Calculated properties

bare β-Si3N4(10-10), surface N atom (bonded to 4 Si; 1.9 Å below the adsorbate-free surface's top heavy atom) beside intact adsorbed BCl3, coverage 0.76 per nm² / PBEsol ΔSCF on r²SCAN+rVV10 geometries (remark: its lab check passed, but had no case like this; at best metastable, as a reacted form is lower; a bond of the surface opens) / EB(N 1s) (adsorbate-free surface E_vac = 0, calibrated to one experimental line): 404.23 eV / XPS chemical shift of N 1s from the substrate component: 0.57 eV